Computed values

RPA+rSE@PBEsol//r²SCAN+rVV10 gives EtSH adsorbed on bare α-quartz SiO2(0001), closed by siloxane bridges (coverage 0.70 per nm², intact) (remark: not checked against measurements) an adsorbate binding energy Eb (more negative = stronger binding) of -0.27 eV.

rev-vdW-DF2 predicts that CH2C(C)CH2O adsorbed on Ru(10-15) (remark: this method missed its lab check) has a reaction energy to form it from the gases CH4, H2O and H2 of 2.80 eV.

LAK on r²SCAN geometries gives an O atom (bonded to 3 In and 1 Zn; 2.77 Å from the defect) at interstitial H (charge -1; as H on metal; nearest metals In at 1.8 Å, Zn at 2.3 Å, Zn at 2.7 Å, Zn at 2.9 Å and Zn at 3.0 Å) in In-Zn-O in the amorphous phase (In:Zn at. ratio 1:1) (remark: such values missed their lab check; a learned potential made the glass; usually not the lowest form at this charge; includes a lasting rearrangement of the glass) a nuclear quadrupole coupling constant C_Q of ¹⁷O of 1.86 MHz.

PBE0-D3(BJ)//ωB97X-D3(BJ) gives the gas-phase electron-impact dissociative ionization CrO2H2 + e⁻ → CrO2H⁺ (rearranged) + H + 2e⁻ (remark: not checked against measurements; the double hybrid and the other functionals disagree) a thermodynamic threshold energy at 0 K of 9.10 eV.

RPBE gives a near-interface Si dangling bond with one Si–Si and two Si–O back bonds in a stack of SiO2 on Si0.75Ge0.25(110) coherently strained to Si (1.4 Å into the amorphous SiO2 from interface 1, total charge 0, reaction: Si-H → H in one of that atom's back bonds) (remark: one path at one site in one model; the bonds that change differ from those named; the same calculation in HSE06 missed its lab check) an energy of the final state relative to the initial state of 1.59 eV.

RPBE//rev-vdW-DF2 predicts that H transfer to the surface (Si2H6* → SiH3SiH2* + H*) on the Si-terminated (112) slab of tetragonal MoSi2 with a preadsorbed O layer of 7.3 atoms nm⁻² (surface cell area 1.24 nm²) (remark: the surface itself rearranges; the layer rearranges into a lower form than its reference; the layer has a lower arrangement that the search missed; counts from the reactant's rearranged layer; may include a further rebuilding of the surface; a lower path may have been missed) has a transition-state energy relative to the separately adsorbed products of 1.34 eV.

optB88-vdW//rev-vdW-DF2 predicts that the reaction NbI5(gas) + 13/2 SiH3Cl(gas) ⟶ NbSi2(solid) + 5/4 SiI4(gas) + 13/4 SiH2Cl2(gas) + 13/2 H2(gas) (remark: this method missed its lab check, putting depositions too far uphill) has a ΔE_rxn (electronic) of -1.66 eV, a ΔG at 200 °C with each gas at 1 bar of -3.36 eV, a ΔG at 300 °C with each gas at 1 bar of -3.67 eV and a ΔG at 400 °C with each gas at 1 bar of -3.99 eV.

r2SCAN predicts that an O atom (bonded to 3 Ga; 3.07 Å from the defect) at interstitial H (charge -1; as a hydroxyl; nearest metals Zn at 2.4 Å, Zn at 2.5 Å, Zn at 2.6 Å, Zn at 2.8 Å and Ga at 2.8 Å) in amorphous Ga-Zn oxide (Ga:Zn = 2:1) (remark: such values missed their lab check; a learned potential made the glass; metals trap two of the electrons, and in HSE06 such forms are almost never as stable as charge +1; includes a lasting rearrangement of the glass) has a nuclear quadrupole coupling constant C_Q of ¹⁷O of 3.59 MHz and an EFG tensor asymmetry of 0.64.

ωB97M-V//ωB97X-D3(BJ) predicts that the gas-phase ligand exchange Ir(acac)(CO)2 + Al(C2H5)3 → Ir(C2H5)(CO)2 + Al(C2H5)2(acac) (acac: acetylacetonate) has an Eckart transmission coefficient for the highest-energy transition state at 100 °C of 1, an Eckart transmission coefficient for the highest-energy transition state at 200 °C of 1, an Eckart transmission coefficient for the highest-energy transition state at 300 °C of 1 and an Eckart transmission coefficient for the highest-energy transition state at 400 °C of 1.

ωB97M-V/SMD//B3LYP-D4 gives the scission of the Si-N bond of Si(NHSiH3)2(OH)-NHSiH3 (a Si3N4 model cluster) by OH⁻ in aqueous solution (3 extra explicit H2O, [etchant] = 1 M, associative pathway) (remark: this method missed its lab check; ωB97M-V's Si-N barriers are far below those from measured etch rates) an electronic part (gas phase) of the Gibbs activation barrier at 25 °C of 42.4 kJ mol⁻¹, a continuum solvation component of the Gibbs free energy barrier at 25 °C of 2.1 kJ mol⁻¹, a zero-point vibrational energy (ZPVE) contribution to the Gibbs energy of activation at 25 °C of 0.0 kJ mol⁻¹, a thermal enthalpy contribution to the Gibbs free energy of activation at 25 °C of -8.1 kJ mol⁻¹ and an entropy term (-TΔS) of the free energy barrier at 25 °C of 22.3 kJ mol⁻¹.

a collision-limit estimate on CCSD(T)//PBE0-D3(BJ) with Lindemann falloff predicts that the gas-phase reaction AlH2(N(CH3)2) → AlH(N(CH3)2) + H (remark: not checked against measurements) has an upper bound on the rate constant as log10(k/s⁻¹), 300 °C, 100 Pa N2 of -15.8.

r²SCAN+SOC + Boltzmann transport with a constant relaxation time gives tetragonal Ca5 Cd1 Cu2 (I4/mcm, no. 140) (relaxed using the r2SCAN functional) (remark: the same calculation in r2SCAN missed its lab check on Hall coefficients for a constant mean free path; a component's sign depends on the scattering that is assumed) an ordinary low-field Hall coefficient RH for B ∥ a at 295 K (negative for electrons) of -5.23 ×10⁻¹⁰ m³/C, a 295 K low-field ordinary Hall coefficient (B along c, electrons negative, holes positive) of -3.40 ×10⁻¹⁰ m³/C and an orientationally averaged weak-field ordinary Hall coefficient at 295 K of -4.62 ×10⁻¹⁰ m³/C.

HSE06 on r²SCAN+rVV10 geometries predicts that a vacancy on the O sublattice at the 180° ferroelectric domain wall on (100) in polar orthorhombic (Pca2₁) HfO2 (DW type: tetragonal pattern conserved with no polar-layer offset, charge: 0, defect position in nonpolar parent cell: (0.25, 0.75, 0.25), site: 3-fold O, DW area per defect: 51 Å², DW motion: O stays in its cation tetrahedron) (remark: not checked against measurements; depends on the cell's width) has a domain-wall motion barrier without the defect, for the same wall area of 0.337 eV.

r²SCAN ΔSCF on r²SCAN+rVV10 geometries gives a surface Si atom (bonded to 3 N, and to C of the adsorbate; 0.3 Å below the adsorbate-free surface's top heavy atom; one of 2 alike) beside intact adsorbed AlMe3 on bare β-Si3N4(0001) (coverage 0.67 per nm²) (remark: its lab check passed, but had no case like this; the surface is metastable, as it has a lower form; at best metastable, as a reacted form is lower) a BE(Si 2p3/2) relative to E_vac of the surface prior to adsorption (single-line experimental calibration) of 106.72 eV, a silicon 2p3/2 core-electron binding energy shift (ΔCEBE) from the same level in the substrate of -0.09 eV, an initial-state contribution to the Si 2p3/2 core-level shift relative to the substrate peak of -0.08 eV and a final-state contribution to the Si 2p3/2 core-level shift relative to the substrate peak of -0.01 eV.

LAK on r²SCAN geometries predicts that an O atom (bonded to 3 Ga at 1.83 to 1.84 Å) in amorphous phase of InGaZnO4 (3 K/ps quench) (non-defective cell, melt-quench realization 4) (remark: such values missed their lab check; a learned potential made the glass) has a nuclear quadrupole coupling constant C_Q of ¹⁷O of 4.79 MHz.

B2GP-PLYP-D3(BJ)//ωB97X-D3(BJ) predicts that electron-impact ion-pair formation from gas-phase Rh(CO)2(NO) producing Rh(CO)2⁻ and NO⁺ (remark: not checked against measurements) has a thermodynamic threshold energy at 0 K of 9.01 eV.